Relaxed structures from a DFT study of the reaction O-H* + ZnMe2 → O-ZnMe* + CH4 (first ligand exchange) on hydroxylated α-Al2O3(0001), with 15.3 bridging OH per nm²

They can include metastable forms, forms that only their symmetry keeps from distorting, and reference structures, such as a clean host or a free molecule. Many lattices were held, and may come from another functional. Learned potentials proposed many of the starting structures, and made any amorphous part.

A slab (49 Al, 2 C, 27 H, 84 O and 1 Zn atoms), relaxed in r2SCAN+rVV10 with the first 35 atoms held:
163
Lattice="12.5758 0 0 -6.2879 10.891 0 0 0 22.5" pbc="T T F"
Al 0.001 0 6
Al 8.085 1.556 6
Al 3.594 3.112 6
Al -0.897 4.668 6
Al 7.187 6.224 6
Al 2.696 7.78 6
Al -1.796 9.335 6
O 11.002 0.59 6.137
O 1.299 1.069 6.137
O 3.871 1.453 6.137
O 6.511 2.146 6.137
O 9.383 2.625 6.137
O -0.621 3.009 6.137
O 2.019 3.702 6.137
O 4.892 4.181 6.137
O 7.464 4.565 6.137
O -2.472 5.258 6.137
O 0.401 5.737 6.137
O 2.972 6.121 6.137
O 5.612 6.814 6.137
O -4.091 7.293 6.137
O -1.519 7.677 6.137
O 1.121 8.369 6.137
O 3.994 8.848 6.137
O 6.565 9.233 6.137
O -3.37 9.925 6.137
O -0.498 10.404 6.137
O 2.074 10.788 6.137
Al 5.39 1.038 7.002
Al 0.899 2.594 7.002
Al 8.984 4.149 7.002
Al 4.492 5.705 7.002
Al 0.001 7.261 7.002
Al -4.49 8.817 7.002
Al 3.594 10.373 7.002
Al 2.695 0.517 7.279
Al 10.78 2.075 7.28
Al 6.291 3.631 7.278
Al 1.796 5.188 7.278
Al -2.693 6.742 7.279
Al 5.391 8.298 7.279
Al 0.898 9.855 7.278
O 4.273 0.07 8.281
O 6.786 0.56 8.277
O 9.599 0.932 8.278
O -0.216 1.622 8.279
O 2.294 2.117 8.28
O 5.105 2.49 8.279
O 7.871 3.177 8.28
O 10.385 3.668 8.281
O 0.614 4.042 8.28
O 3.378 4.734 8.277
O 5.89 5.224 8.277
O 8.703 5.596 8.279
O -1.115 6.292 8.278
O 1.398 6.783 8.273
O 4.21 7.155 8.275
O 6.972 7.842 8.279
O -3.094 8.338 8.276
O -0.287 8.714 8.274
O 2.481 9.404 8.274
O 4.991 9.893 8.276
O -4.776 10.266 8.277
Al 3.593 3.115 9.14
Al 2.695 7.782 9.146
Al 6.287 10.889 9.147
Al 8.087 1.554 9.151
Al -0.898 4.67 9.157
Al 7.193 6.217 9.151
Al -1.798 9.335 9.152
Al 5.385 1.039 9.608
Al 0.896 2.593 9.604
Al 8.988 4.146 9.612
Al 4.494 5.709 9.601
Al -0.005 7.27 9.607
Al -4.494 8.809 9.607
Al 3.587 10.371 9.608
O 0.207 5.628 10.449
O 2.976 6.346 10.449
O 1.308 8.274 10.441
O 8.357 0.124 10.458
O 11.183 0.469 10.468
O 1.098 0.957 10.462
O 3.856 1.685 10.458
O 6.693 2.035 10.466
O 9.202 2.517 10.47
O -0.607 3.219 10.483
O 2.202 3.613 10.469
O 4.704 4.079 10.468
O 7.466 4.782 10.463
O -2.277 5.132 10.47
O 5.803 6.69 10.461
O 8.304 7.178 10.464
O -1.523 7.905 10.459
O 3.809 8.738 10.458
O 6.559 9.442 10.458
O -3.192 9.813 10.461
O -0.693 10.304 10.463
Al 2.679 0.515 11.375
Al 10.785 2.065 11.398
Al 6.296 3.625 11.392
Al 1.791 5.234 11.368
Al -2.679 6.733 11.389
Al 5.387 8.268 11.385
Al 0.894 9.855 11.385
Al 8.064 1.573 11.719
Al 3.588 3.137 11.691
Al -0.888 4.676 11.737
Al 7.177 6.232 11.72
Al 2.674 7.813 11.714
Al -1.828 9.367 11.723
Al 6.244 10.858 11.712
O 2.361 2.06 12.544
O 1.51 6.697 12.51
O 4.208 7.292 12.547
O 4.034 0.009 12.611
O 6.933 0.449 12.6
O 9.603 1.097 12.566
O 5.099 2.649 12.563
O 7.66 3.093 12.627
H 1.039 3.402 12.607
O -2.001 3.538 12.622
H 8.408 3.716 12.65
O 0.679 4.3 12.645
O 6.042 5.104 12.605
O 8.719 5.755 12.563
O -1.305 6.205 12.613
H -0.549 6.819 12.632
O 6.766 7.748 12.623
O -2.942 8.22 12.606
H 7.524 8.359 12.644
O -0.287 8.897 12.564
O 2.267 9.325 12.618
O 5.123 9.733 12.599
H 3.018 9.944 12.65
O -4.774 10.445 12.557
H 4.784 0.629 12.652
O -0.458 1.456 12.666
O 3.189 4.653 12.658
H 3.929 5.294 12.672
H 0.389 1.906 12.764
H 7.31 0.167 13.438
H 6.417 4.827 13.445
H 1.66 6.485 13.443
H -2.558 7.949 13.445
H 5.497 9.459 13.441
H 9.774 1.338 13.477
H 2.613 1.879 13.458
H 5.257 2.875 13.48
H -1.623 3.284 13.469
H 8.894 5.995 13.474
H 4.363 7.511 13.467
H -0.103 9.121 13.477
H -4.572 10.624 13.476
Zn 2.228 4.529 14.685
H 2.718 7.143 15.028
H 1.389 2.113 15.148
H 3.166 2.094 15.184
H 1.026 6.765 15.342
C 2.277 2.698 15.422
C 2.046 6.365 15.408
H 2.268 2.768 16.516
H 2.261 6.269 16.478

A slab (49 Al, 2 C, 27 H, 84 O and 1 Zn atoms), relaxed in r2SCAN+rVV10 with the first 35 atoms held:
163
Lattice="12.5758 0 0 -6.2879 10.891 0 0 0 22.5" pbc="T T F"
Al 0.001 0 6
Al 8.085 1.556 6
Al 3.594 3.112 6
Al -0.897 4.668 6
Al 7.187 6.224 6
Al 2.696 7.78 6
Al -1.796 9.335 6
O 11.002 0.59 6.137
O 1.299 1.069 6.137
O 3.871 1.453 6.137
O 6.511 2.146 6.137
O 9.383 2.625 6.137
O -0.621 3.009 6.137
O 2.019 3.702 6.137
O 4.892 4.181 6.137
O 7.464 4.565 6.137
O -2.472 5.258 6.137
O 0.401 5.737 6.137
O 2.972 6.121 6.137
O 5.612 6.814 6.137
O -4.091 7.293 6.137
O -1.519 7.677 6.137
O 1.121 8.369 6.137
O 3.994 8.848 6.137
O 6.565 9.233 6.137
O -3.37 9.925 6.137
O -0.498 10.404 6.137
O 2.074 10.788 6.137
Al 5.39 1.038 7.002
Al 0.899 2.594 7.002
Al 8.984 4.149 7.002
Al 4.492 5.705 7.002
Al 0.001 7.261 7.002
Al -4.49 8.817 7.002
Al 3.594 10.373 7.002
Al 2.695 0.518 7.279
Al 10.779 2.073 7.279
Al 6.29 3.63 7.278
Al 1.796 5.19 7.278
Al -2.694 6.743 7.278
Al 5.39 8.298 7.279
Al 0.899 9.854 7.279
O 4.272 0.071 8.283
O 6.785 0.56 8.277
O 9.6 0.932 8.277
O -0.215 1.621 8.281
O 2.294 2.115 8.283
O 5.104 2.488 8.28
O 7.871 3.176 8.28
O 10.384 3.667 8.28
O 0.615 4.04 8.279
O 3.378 4.732 8.275
O 5.892 5.224 8.276
O 8.704 5.597 8.278
O -1.117 6.292 8.274
O 1.398 6.784 8.274
O 4.212 7.155 8.273
O 6.973 7.843 8.28
O -3.095 8.339 8.276
O -0.287 8.715 8.273
O 2.481 9.404 8.276
O 4.991 9.893 8.275
O -4.776 10.268 8.28
Al 3.593 3.116 9.143
Al -0.899 4.671 9.149
Al 7.194 6.218 9.15
Al 6.285 10.887 9.147
Al 8.087 1.552 9.15
Al 2.698 7.784 9.161
Al -1.797 9.334 9.152
Al 5.385 1.04 9.608
Al 0.895 2.593 9.604
Al 8.987 4.144 9.61
Al 4.499 5.71 9.596
Al -0.003 7.27 9.605
Al -4.495 8.809 9.608
Al 3.586 10.364 9.61
O 0.202 5.62 10.436
O 2.984 6.349 10.432
O 1.304 8.269 10.443
O 8.356 0.125 10.456
O 11.184 0.468 10.467
O 1.101 0.962 10.473
O 3.854 1.686 10.47
O 6.692 2.036 10.464
O 9.201 2.516 10.469
O -0.611 3.215 10.481
O 2.197 3.607 10.477
O 4.706 4.078 10.461
O 7.468 4.784 10.46
O -2.28 5.132 10.467
O 5.806 6.691 10.461
O 8.308 7.181 10.465
O -1.522 7.905 10.457
O 3.802 8.737 10.466
O 6.556 9.443 10.459
O -3.191 9.812 10.465
O -0.695 10.305 10.465
Al 1.795 5.261 11.339
Al 2.682 0.514 11.37
Al 10.783 2.061 11.396
Al 6.297 3.628 11.384
Al -2.672 6.734 11.386
Al 5.374 8.269 11.386
Al 0.898 9.853 11.379
Al 8.063 1.572 11.72
Al 3.586 3.148 11.699
Al -0.895 4.667 11.721
Al 7.18 6.236 11.716
Al -1.823 9.365 11.726
Al 6.243 10.857 11.712
Al 2.635 7.775 11.76
O -4.769 10.445 12.55
O 4.036 0.014 12.617
O 6.929 0.45 12.597
H 4.798 0.621 12.647
O 9.602 1.094 12.563
O 2.378 2.07 12.611
O 5.102 2.652 12.565
O 7.662 3.094 12.625
O -2.006 3.537 12.617
H 8.412 3.715 12.648
O 0.668 4.291 12.642
O 3.199 4.665 12.628
O 6.051 5.104 12.603
H 3.943 5.298 12.635
O 8.725 5.761 12.564
O -1.282 6.202 12.604
O 1.538 6.644 12.563
H -0.498 6.787 12.606
O 4.214 7.297 12.553
O 6.766 7.751 12.622
O -2.928 8.216 12.617
H 7.522 8.363 12.636
O -0.279 8.899 12.555
O 2.265 9.331 12.611
O 5.124 9.738 12.603
H 3.027 9.936 12.63
O -0.454 1.458 12.665
H 0.393 1.91 12.743
H 1.079 3.414 12.696
H 7.299 0.16 13.435
H 6.447 4.819 13.432
H -2.508 7.923 13.431
H 5.494 9.46 13.446
H 9.771 1.327 13.477
H 2.742 1.789 13.458
H 5.271 2.914 13.47
H -1.629 3.287 13.465
H 8.883 6.023 13.472
H 4.368 7.51 13.475
H -0.069 9.061 13.474
H -4.557 10.569 13.475
Zn 1.708 5.589 14.086
H 2.11 8.686 14.896
C 1.797 5.056 15.931
H 1.546 3.995 16.029
C 2.152 8.71 15.986
H 2.803 5.196 16.338
H 2.888 7.988 16.342
H 2.434 9.71 16.318
H 1.18 8.447 16.404
H 1.106 5.621 16.563

A slab (49 Al, 2 C, 27 H, 84 O and 1 Zn atoms), relaxed in r2SCAN+rVV10 with the first 35 atoms held:
163
Lattice="12.5758 0 0 -6.2879 10.891 0 0 0 22.5" pbc="T T F"
Al 0.001 0 6
Al 8.085 1.556 6
Al 3.594 3.112 6
Al -0.897 4.668 6
Al 7.187 6.224 6
Al 2.696 7.78 6
Al -1.796 9.335 6
O 11.002 0.59 6.137
O 1.299 1.069 6.137
O 3.871 1.453 6.137
O 6.511 2.146 6.137
O 9.383 2.625 6.137
O -0.621 3.009 6.137
O 2.019 3.702 6.137
O 4.892 4.181 6.137
O 7.464 4.565 6.137
O -2.472 5.258 6.137
O 0.401 5.737 6.137
O 2.972 6.121 6.137
O 5.612 6.814 6.137
O -4.091 7.293 6.137
O -1.519 7.677 6.137
O 1.121 8.369 6.137
O 3.994 8.848 6.137
O 6.565 9.233 6.137
O -3.37 9.925 6.137
O -0.498 10.404 6.137
O 2.074 10.789 6.137
Al 5.391 1.038 7.002
Al 0.899 2.594 7.002
Al 8.984 4.149 7.002
Al 4.492 5.705 7.002
Al 0.001 7.261 7.002
Al -4.491 8.817 7.002
Al 3.594 10.373 7.002
Al 2.695 0.518 7.279
Al 10.78 2.074 7.279
Al 6.29 3.631 7.278
Al 1.797 5.187 7.278
Al -2.694 6.743 7.278
Al 5.391 8.299 7.28
Al 0.899 9.854 7.278
O 4.276 0.066 8.278
O 6.788 0.558 8.275
O 9.599 0.931 8.277
O -0.215 1.622 8.28
O 2.295 2.118 8.278
O 5.108 2.488 8.276
O 7.87 3.178 8.277
O 10.381 3.67 8.275
O 0.617 4.043 8.279
O 3.376 4.734 8.279
O 5.888 5.226 8.277
O 8.699 5.599 8.277
O -1.115 6.29 8.276
O 1.399 6.782 8.276
O 4.207 7.154 8.279
O 6.97 7.846 8.28
O -3.094 8.338 8.276
O -0.283 8.711 8.276
O 2.481 9.402 8.277
O 4.992 9.894 8.277
O -4.774 10.268 8.278
Al 8.087 1.554 9.15
Al 3.597 3.111 9.142
Al -0.898 4.667 9.147
Al 2.694 7.78 9.149
Al -1.796 9.333 9.15
Al 0.002 -0.001 9.151
Al 7.188 6.222 9.152
Al 5.39 1.035 9.605
Al 0.896 2.595 9.609
Al 8.98 4.148 9.607
Al 4.49 5.707 9.604
Al -0.003 7.264 9.605
Al -4.494 8.816 9.608
Al 3.592 10.372 9.608
O 3.862 1.674 10.449
O 8.361 0.12 10.459
O 11.188 0.477 10.465
O 1.113 0.967 10.466
O 6.7 2.032 10.455
O 9.199 2.518 10.461
O -0.621 3.232 10.461
O 2.206 3.595 10.481
O 4.7 4.077 10.463
O 7.46 4.788 10.459
O -2.289 5.144 10.461
O 0.208 5.629 10.45
O 2.972 6.335 10.466
O 5.796 6.7 10.466
O 8.297 7.185 10.463
O -1.522 7.901 10.459
O 1.309 8.259 10.455
O 3.808 8.739 10.463
O 6.565 9.458 10.462
O -3.187 9.812 10.464
O -0.685 10.297 10.461
Al 2.695 0.515 11.384
Al 10.781 2.072 11.387
Al 6.296 3.625 11.384
Al 1.779 5.193 11.377
Al -2.694 6.739 11.384
Al 5.394 8.296 11.387
Al 0.901 9.85 11.385
Al 12.554 0.021 11.721
Al 8.064 1.574 11.717
Al 3.588 3.112 11.698
Al -0.922 4.684 11.712
Al 7.164 6.24 11.721
Al 2.677 7.798 11.717
Al -1.819 9.354 11.718
O 5.128 2.647 12.527
O 6.936 0.442 12.598
H 4.83 0.598 12.633
O 9.605 1.098 12.563
O -0.425 1.541 12.626
O 2.466 2.011 12.625
O 7.664 3.097 12.619
O -2.042 3.554 12.605
H 8.419 3.711 12.645
O 0.626 4.226 12.574
O 6.03 5.109 12.599
H 3.968 5.274 12.612
O 8.706 5.764 12.561
O -1.319 6.208 12.617
O 1.537 6.666 12.56
H -0.569 6.829 12.627
O 4.215 7.317 12.568
O 6.764 7.763 12.624
O -2.944 8.221 12.603
H 7.521 8.374 12.648
O -0.277 8.878 12.561
O 2.27 9.315 12.624
O 5.144 9.774 12.607
O -4.766 10.445 12.567
O -2.218 10.88 12.618
H 0.326 2.16 12.66
O 3.211 4.651 12.658
H 3.02 9.935 12.652
H 7.308 0.172 13.441
H 2.896 1.703 13.43
H -1.652 3.275 13.438
H 6.389 4.815 13.441
H -2.557 7.939 13.437
H 5.539 9.492 13.436
H 9.769 1.354 13.471
H 5.268 2.828 13.459
H 0.722 4.564 13.471
H 8.874 6.005 13.472
H 1.758 6.45 13.472
H 4.367 7.59 13.474
H -0.108 9.124 13.471
H -4.603 10.709 13.474
Zn 2.932 4.358 14.793
H 0.528 5.627 15.009
H 4.248 2.095 15.113
H 5.324 3.482 15.301
C 4.299 3.127 15.482
C 1.529 5.587 15.457
H 1.89 6.625 15.484
H 1.373 5.305 16.505
H 4.198 3.064 16.571

A slab (49 Al, 2 C, 27 H, 84 O and 1 Zn atoms), relaxed in r2SCAN+rVV10 with the first 35 atoms held:
163
Lattice="12.5758 0 0 -6.2879 10.891 0 0 0 22.5" pbc="T T F"
Al 0.001 0 6
Al 8.085 1.556 6
Al 3.594 3.112 6
Al -0.897 4.668 6
Al 7.187 6.224 6
Al 2.696 7.78 6
Al -1.796 9.335 6
O 11.002 0.59 6.137
O 1.299 1.069 6.137
O 3.871 1.453 6.137
O 6.511 2.146 6.137
O 9.383 2.625 6.137
O -0.621 3.009 6.137
O 2.019 3.702 6.137
O 4.892 4.181 6.137
O 7.464 4.565 6.137
O -2.472 5.258 6.137
O 0.401 5.737 6.137
O 2.972 6.121 6.137
O 5.612 6.814 6.137
O -4.091 7.293 6.137
O -1.519 7.677 6.137
O 1.121 8.369 6.137
O 3.994 8.848 6.137
O 6.565 9.233 6.137
O -3.37 9.925 6.137
O -0.498 10.404 6.137
O 2.074 10.789 6.137
Al 5.391 1.038 7.002
Al 0.899 2.594 7.002
Al 8.984 4.149 7.002
Al 4.492 5.705 7.002
Al 0.001 7.261 7.002
Al -4.491 8.817 7.002
Al 3.594 10.373 7.002
Al 2.695 0.519 7.279
Al 10.78 2.075 7.279
Al 6.29 3.631 7.278
Al 1.797 5.187 7.278
Al -2.694 6.742 7.278
Al 5.391 8.299 7.28
Al 0.899 9.854 7.278
O 4.276 0.066 8.279
O 6.788 0.558 8.276
O 9.599 0.931 8.277
O -0.214 1.622 8.279
O 2.296 2.117 8.278
O 5.107 2.488 8.276
O 7.869 3.177 8.278
O 10.38 3.67 8.274
O 0.618 4.043 8.278
O 3.376 4.735 8.279
O 5.888 5.226 8.276
O 8.699 5.599 8.276
O -1.114 6.29 8.276
O 1.399 6.782 8.277
O 4.206 7.154 8.279
O 6.971 7.846 8.278
O -3.094 8.338 8.276
O -0.283 8.711 8.277
O 2.48 9.402 8.279
O 4.991 9.893 8.277
O -4.774 10.268 8.278
Al 3.597 3.111 9.142
Al -0.9 4.666 9.147
Al 7.188 6.222 9.15
Al -1.796 9.333 9.15
Al 8.087 1.554 9.151
Al 2.695 7.78 9.151
Al -6.287 10.89 9.15
Al 5.391 1.035 9.606
Al 0.895 2.596 9.608
Al 8.98 4.149 9.608
Al 4.491 5.707 9.604
Al -0.004 7.264 9.605
Al -4.494 8.816 9.607
Al 3.591 10.373 9.609
O 0.209 5.629 10.449
O 8.361 0.12 10.46
O 11.188 0.477 10.465
O 1.114 0.968 10.466
O 3.866 1.673 10.455
O 6.695 2.032 10.461
O 9.197 2.518 10.461
O -0.626 3.231 10.454
O 2.211 3.592 10.475
O 4.7 4.075 10.462
O 7.459 4.788 10.456
O -2.288 5.144 10.46
O 2.972 6.336 10.471
O 5.797 6.704 10.459
O 8.298 7.185 10.462
O -1.522 7.901 10.459
O 1.309 8.257 10.46
O 3.807 8.739 10.465
O 6.565 9.459 10.461
O -3.187 9.812 10.464
O -0.685 10.296 10.461
Al 2.694 0.513 11.381
Al 10.78 2.074 11.387
Al 6.295 3.626 11.388
Al 1.779 5.19 11.373
Al -2.694 6.737 11.385
Al 5.394 8.296 11.385
Al 0.901 9.851 11.386
Al 12.553 0.021 11.72
Al 8.064 1.577 11.719
Al 3.585 3.112 11.699
Al -0.918 4.684 11.714
Al 7.166 6.24 11.717
Al 2.676 7.799 11.723
Al -1.819 9.351 11.718
O 0.636 4.21 12.536
O 6.936 0.442 12.6
H 4.832 0.595 12.637
O 9.604 1.099 12.564
O -0.424 1.541 12.624
O 2.472 2.008 12.637
H 0.324 2.164 12.65
O 5.116 2.653 12.555
O 7.658 3.096 12.619
O -2.039 3.555 12.605
O 6.019 5.115 12.571
H 3.988 5.267 12.578
O 8.706 5.762 12.557
O -1.319 6.207 12.615
O 1.532 6.666 12.568
H -0.569 6.828 12.627
O 4.215 7.32 12.571
O 6.763 7.76 12.623
O -2.945 8.22 12.602
O -0.279 8.88 12.565
O 2.269 9.316 12.627
O 5.145 9.774 12.606
O -4.766 10.446 12.566
O -2.218 10.879 12.619
H 8.404 3.721 12.653
O 3.218 4.661 12.655
H 7.522 8.37 12.65
H 3.021 9.935 12.654
H 7.317 0.172 13.44
H 2.926 1.657 13.411
H -1.656 3.286 13.444
H -2.562 7.935 13.436
H 5.541 9.491 13.435
H 9.769 1.361 13.471
H 5.255 2.927 13.465
H 0.786 4.421 13.463
H 6.288 4.872 13.462
H 8.874 5.985 13.473
H 1.726 6.439 13.482
H 4.378 7.593 13.475
H -0.119 9.148 13.471
H -4.612 10.714 13.473
Zn 3.102 4.546 14.817
H 0.609 5.584 15.014
H 5.6 3.6 15.131
H 0.693 3.875 15.436
H 5.446 5.34 15.371
C 4.931 4.38 15.516
C 1.255 4.819 15.462
H 1.343 5.085 16.521
H 4.884 4.217 16.598

A slab (49 Al, 2 C, 27 H, 84 O and 1 Zn atoms), relaxed in r2SCAN+rVV10 with the first 35 atoms held:
163
Lattice="12.5758 0 0 -6.2879 10.891 0 0 0 22.5" pbc="T T F"
Al 0.001 0 6
Al 8.085 1.556 6
Al 3.594 3.112 6
Al -0.897 4.668 6
Al 7.187 6.224 6
Al 2.696 7.78 6
Al -1.796 9.335 6
O 11.002 0.59 6.137
O 1.299 1.069 6.137
O 3.871 1.453 6.137
O 6.511 2.146 6.137
O 9.383 2.625 6.137
O -0.621 3.009 6.137
O 2.019 3.702 6.137
O 4.892 4.181 6.137
O 7.464 4.565 6.137
O -2.472 5.258 6.137
O 0.401 5.737 6.137
O 2.972 6.121 6.137
O 5.612 6.814 6.137
O -4.091 7.293 6.137
O -1.519 7.677 6.137
O 1.121 8.369 6.137
O 3.994 8.848 6.137
O 6.565 9.233 6.137
O -3.37 9.925 6.137
O -0.498 10.404 6.137
O 2.074 10.789 6.137
Al 5.391 1.038 7.002
Al 0.899 2.594 7.002
Al 8.984 4.149 7.002
Al 4.492 5.705 7.002
Al 0.001 7.261 7.002
Al -4.491 8.817 7.002
Al 3.594 10.373 7.002
Al 2.695 0.518 7.279
Al 10.78 2.074 7.279
Al 6.29 3.631 7.278
Al 1.797 5.187 7.278
Al -2.695 6.743 7.278
Al 5.391 8.299 7.279
Al 0.899 9.855 7.278
O 4.276 0.067 8.278
O 6.788 0.559 8.275
O 9.599 0.931 8.277
O -0.215 1.624 8.28
O 2.295 2.118 8.279
O 5.108 2.489 8.276
O 7.87 3.178 8.278
O 10.382 3.67 8.277
O 0.617 4.044 8.279
O 3.378 4.733 8.278
O 5.889 5.225 8.277
O 8.7 5.599 8.277
O -1.114 6.29 8.278
O 1.398 6.782 8.275
O 4.208 7.153 8.278
O 6.97 7.845 8.278
O -3.094 8.338 8.276
O -0.284 8.711 8.277
O 2.479 9.402 8.277
O 4.991 9.894 8.276
O -4.775 10.267 8.277
Al 8.087 1.554 9.15
Al 3.597 3.111 9.143
Al -0.897 4.667 9.147
Al 2.694 7.779 9.147
Al -1.797 9.334 9.15
Al 0.002 -0.001 9.152
Al 7.188 6.222 9.151
Al 5.39 1.036 9.606
Al 0.898 2.593 9.61
Al 8.98 4.148 9.607
Al 4.491 5.707 9.603
Al -0.005 7.265 9.605
Al -4.495 8.818 9.608
Al 3.592 10.372 9.608
O 3.865 1.677 10.449
O 8.36 0.12 10.459
O 11.187 0.477 10.465
O 1.11 0.962 10.461
O 6.699 2.033 10.459
O 9.199 2.518 10.462
O -0.618 3.235 10.465
O 2.204 3.602 10.476
O 4.703 4.078 10.468
O 7.462 4.788 10.461
O -2.288 5.144 10.462
O 0.209 5.633 10.46
O 2.967 6.332 10.46
O 5.799 6.698 10.461
O 8.298 7.186 10.462
O -1.522 7.901 10.459
O 1.306 8.256 10.459
O 3.806 8.737 10.457
O 6.562 9.456 10.461
O -3.186 9.812 10.462
O -0.684 10.297 10.461
Al 2.693 0.515 11.39
Al 10.782 2.07 11.387
Al 6.297 3.627 11.384
Al 1.78 5.192 11.378
Al -2.695 6.741 11.385
Al 5.392 8.295 11.387
Al 0.901 9.851 11.385
Al 12.553 0.016 11.724
Al 8.066 1.572 11.717
Al 3.584 3.111 11.701
Al -0.926 4.686 11.711
Al 7.165 6.243 11.719
Al 2.676 7.8 11.711
Al -1.818 9.356 11.717
O 5.125 2.647 12.538
O 4.22 7.309 12.533
O 6.938 0.442 12.602
H 4.814 0.604 12.644
O 9.606 1.099 12.562
O -0.424 1.541 12.625
O 2.435 2.012 12.572
O 7.665 3.096 12.621
O -2.042 3.554 12.606
H 8.423 3.707 12.645
O 0.621 4.237 12.593
O 6.043 5.107 12.613
H 3.954 5.304 12.562
O 8.706 5.767 12.562
O -1.32 6.208 12.621
O 1.557 6.66 12.593
H -0.575 6.834 12.636
O 6.762 7.763 12.622
O -2.943 8.222 12.602
H 7.514 8.381 12.648
O -0.276 8.876 12.562
O 2.27 9.314 12.621
O 5.132 9.774 12.598
O -4.768 10.437 12.565
O -2.224 10.876 12.617
H 0.337 2.148 12.653
O 3.223 4.655 12.656
H 3.028 9.925 12.651
H 7.323 0.167 13.439
H -1.649 3.268 13.435
H 6.452 4.806 13.431
H -2.559 7.946 13.438
H 5.484 9.486 13.445
H 9.774 1.344 13.473
H 2.741 1.794 13.457
H 5.287 2.813 13.468
H 0.672 4.626 13.469
H 8.871 6.023 13.471
H 1.925 6.452 13.46
H 4.371 7.46 13.468
H -0.108 9.131 13.47
H -4.585 10.674 13.476
Zn 3.302 4.552 14.847
H 4.012 1.993 14.96
H 2.774 7.198 14.978
H 2.329 2.271 15.423
H 4.427 6.741 15.385
C 3.342 2.695 15.472
C 3.377 6.419 15.459
H 3.626 2.676 16.529
H 3.128 6.453 16.525

A slab (49 Al, 2 C, 27 H, 84 O and 1 Zn atoms), relaxed in r2SCAN+rVV10 with the first 35 atoms held:
163
Lattice="12.5758 0 0 -6.2879 10.891 0 0 0 22.5" pbc="T T F"
Al 0.001 0 6
Al 8.085 1.556 6
Al 3.594 3.112 6
Al -0.897 4.668 6
Al 7.187 6.224 6
Al 2.696 7.78 6
Al -1.796 9.335 6
O 11.002 0.59 6.137
O 1.299 1.069 6.137
O 3.871 1.453 6.137
O 6.511 2.146 6.137
O 9.383 2.625 6.137
O -0.621 3.009 6.137
O 2.019 3.702 6.137
O 4.892 4.181 6.137
O 7.464 4.565 6.137
O -2.472 5.258 6.137
O 0.401 5.737 6.137
O 2.972 6.121 6.137
O 5.612 6.814 6.137
O -4.091 7.293 6.137
O -1.519 7.677 6.137
O 1.121 8.369 6.137
O 3.994 8.848 6.137
O 6.565 9.233 6.137
O -3.37 9.925 6.137
O -0.498 10.404 6.137
O 2.074 10.788 6.137
Al 5.39 1.038 7.002
Al 0.899 2.594 7.002
Al 8.984 4.149 7.002
Al 4.492 5.705 7.002
Al 0.001 7.261 7.002
Al -4.49 8.817 7.002
Al 3.594 10.373 7.002
Al 2.695 0.519 7.279
Al 10.78 2.075 7.28
Al 6.289 3.631 7.278
Al 1.797 5.186 7.279
Al -2.694 6.742 7.28
Al 5.392 8.298 7.279
Al 0.898 9.855 7.278
O 4.275 0.067 8.276
O 6.789 0.558 8.276
O 9.597 0.931 8.279
O -0.216 1.622 8.28
O 2.295 2.115 8.276
O 5.106 2.488 8.276
O 7.871 3.178 8.277
O 10.381 3.67 8.278
O 0.616 4.045 8.278
O 3.377 4.734 8.278
O 5.889 5.226 8.275
O 8.701 5.599 8.277
O -1.113 6.29 8.28
O 1.397 6.785 8.279
O 4.209 7.156 8.276
O 6.972 7.846 8.278
O -3.093 8.338 8.275
O -0.281 8.71 8.279
O 2.478 9.401 8.279
O 4.99 9.894 8.278
O -4.775 10.267 8.277
Al 8.084 1.556 9.15
Al 3.594 3.11 9.15
Al 2.698 7.779 9.142
Al -1.797 9.335 9.146
Al -0.896 4.666 9.152
Al 7.188 6.221 9.15
Al -6.286 10.889 9.151
Al 5.386 1.041 9.605
Al 0.896 2.593 9.608
Al 8.982 4.149 9.609
Al 4.492 5.704 9.606
Al -0.002 7.263 9.609
Al -4.494 8.816 9.607
Al 3.592 10.375 9.605
O 2.963 6.342 10.449
O -0.691 10.296 10.45
O 8.362 0.112 10.467
O 11.186 0.477 10.466
O 1.111 0.962 10.463
O 3.868 1.677 10.459
O 6.699 2.035 10.455
O 9.198 2.515 10.464
O -0.621 3.234 10.462
O 2.203 3.589 10.464
O 4.704 4.074 10.461
O 7.463 4.787 10.46
O -2.286 5.144 10.465
O 0.215 5.634 10.466
O 5.801 6.7 10.456
O 8.3 7.186 10.462
O -1.52 7.9 10.461
O 1.307 8.262 10.481
O 3.801 8.745 10.464
O 6.562 9.456 10.459
O -3.188 9.811 10.461
Al 2.695 0.516 11.384
Al 10.784 2.072 11.388
Al 6.29 3.627 11.385
Al 1.796 5.182 11.384
Al -2.694 6.739 11.387
Al 5.397 8.293 11.385
Al 0.88 9.86 11.378
Al 12.554 0.017 11.722
Al 8.066 1.575 11.717
Al 3.571 3.13 11.718
Al -0.92 4.687 11.721
Al 7.166 6.242 11.718
Al 2.688 7.779 11.699
Al -1.821 9.351 11.711
O 4.228 7.315 12.528
O 6.926 0.443 12.56
H 4.821 0.605 12.626
O 9.604 1.092 12.568
O -0.423 1.539 12.625
O 2.446 1.997 12.603
H 0.334 2.151 12.649
O 5.112 2.655 12.562
O 7.659 3.091 12.624
O -2.043 3.55 12.607
O 0.623 4.22 12.567
O 3.171 4.657 12.617
O 6.038 5.109 12.599
H 3.931 5.266 12.633
O 8.707 5.765 12.562
O -1.323 6.208 12.626
O 1.566 6.677 12.624
O 6.766 7.764 12.619
O -2.941 8.221 12.605
H 7.521 8.379 12.646
O -0.275 8.894 12.574
O 5.133 9.776 12.6
H 3.064 9.941 12.62
O -4.767 10.432 12.561
O -2.217 10.875 12.616
H 8.41 3.711 12.652
H -0.572 6.826 12.66
O 2.308 9.317 12.661
H 2.835 1.715 13.436
H -1.647 3.268 13.436
H 6.412 4.837 13.441
H 1.994 6.37 13.43
H -2.55 7.943 13.438
H 5.496 9.481 13.44
H 7.145 0.228 13.473
H 9.756 1.367 13.474
H 5.28 2.904 13.471
H 0.787 4.483 13.473
H 8.873 6.018 13.471
H 4.37 7.494 13.46
H -0.184 9.238 13.47
H -4.597 10.676 13.472
Zn 1.993 9 14.79
H -0.404 10.286 15.005
H 3.323 6.739 15.098
H 4.378 8.137 15.317
H 7.254 0.381 15.483
C 3.356 7.766 15.481
C 0.596 10.236 15.454
H 0.438 9.953 16.501
H 3.242 7.69 16.568
